First-principles data

Compound & Case & Functional & Remark & Nuclear quadrupole coupling constant C_Q of ¹⁷O [MHz] \\
\hline
low-density amorphous InGaZnO$_{4}$ (4.75 g/cm³) & O atom (bonded to 1 In, 1 Ga and 2 Zn; 3.47 Å from the defect) at interstitial H (charge +1; as a hydroxyl; nearest metals Zn at 2.4 Å, Ga at 2.5 Å, Ga at 2.6 Å, In at 2.8 Å and In at 3.0 Å) & HSE06 on r2SCAN geometries & such values missed their lab check; a learned potential made the glass; includes a lasting rearrangement of the glass & -2.48 \\